| crystal | symmetry | case | functional | remark | result | observed |
|---|---|---|---|---|---|---|
| ScCu2GeP | I4mm | on the lattice of YCu2GeP | GGA-PBEsol | - | N(E) within ~0.2 eV of E_F 0.498 states/eV per atom | - |
| ordered Ga0.5Al0.5Se0.875S0.125 | P3m1 | - | B3PW91 | - | calculated minimum direct band gap 2.366 eV | - |
| Mn2V3Pt2Ni3 | P4/mmm | - | GGA-PBEsol | without LO-TO splitting | top zone-centre optical mode 281 cm-1 | - |
| bcc V | - | +2% biaxial strain in the (111) plane, other dimensions held | DFT-LDA | - | N(E) within ~0.2 eV of E_F 1.885 states/eV per atom; Fermi velocity averaged over the Fermi surface 3.785 10⁵ m/s; strain-induced change in total energy 12.69 meV per atom; mean in-plane stress σ_∥ (positive = tensile) 7.577 GPa | - |
| 1T-TiS2 | - | - | GFN1-xTB (tight binding) | doubtful: it relaxed to a cell whose proportions differ from the given one's by over 8% | K_0 48 GPa | bulk modulus 45.9 GPa |
| Al6BAs7 | R3m | +1.5% biaxial strain in the (0001) plane | GGA-PBEsol | - | atomic volume 22.1 Å³ per atom | - |
| Ag4TeO5 | I4/m | - | r²SCAN | - | atomic volume 13.7 Å³ per atom | - |
| Sc2Si4O11 | P-1 | at 6 GPa | DFT-LDA | doubtful: it relaxed to a cell whose proportions differ from the given one's by over 8% | electron band mass 1.30 mₑ | - |
| ZrPt7 | I4/mmm | - | GGA-PBEsol | - | formation energy -0.54 eV/atom | - |
| Pb2InNbO6 | Fm-3m | - | r²SCAN | - | density 8.618 g cm⁻³; average nearest-neighbor distance 2.177 angstrom; unit-cell parameter a 8.210 angstrom; mean In-site bond distance (CN = 6) 2.128 angstrom | - |
| ordered In0.5Al0.5P | P-4m2 | +2% uniaxial strain along [001] | GFN1-xTB (tight binding) | - | strain-induced change in total energy 1.530 meV per atom; uniaxial stress (+ tensile, − compressive) 1.055 GPa | - |
| SrVO2H | P4/mmm | - | r²SCAN | - | calculated E_gap 0.30 eV | - |
| ordered Sn2.5Si0.5C2 | Cm | at 4 GPa | OFR2 | - | N(E) within ~0.2 eV of E_F 0.327 states/eV per atom | - |
| Y8Te3 | C2/m | - | r²SCAN | - | atomic volume 30.1 Å³ per atom | - |
| AuS | P6_3/mmc | - | MACE-MPA-0 (machine-learned potential) | doubtful: it includes the strain energy of another functional's geometry | formation energy 0.33 eV/atom | - |
| CoAg2Cu3Sn6 | P3m1 | - | GGA-PBEsol | - | atomic volume 19.2 Å³ per atom | - |